| Crystal | Space group | Theory | Calculated lowest direct bandgap [eV] |
|---|---|---|---|
| Ta<sub>3</sub>ScO<sub>6</sub> | #193 | HSE06 hybrid DFT | 1.75 |